Computed values

NiSrSeO6 [P312], on the lattice of SrNiTeO6 by evGW0@r²SCAN → theoretical VBM–CBM gap 3.0 eV